Computed values

With r²SCAN+rVV10, we obtain for orthorhombic tungsten molybdenum rhenium sulfide W2MoReS8 (Pmm2, No. 25) a cell volume per atom of 18.1 Å³ per atom.
With PBE+D3(BJ), we obtain for monoclinic bismuth vanadium selenide BiVSe4 (P2/m, No. 10) a cell volume per atom of 23.2 Å³ per atom.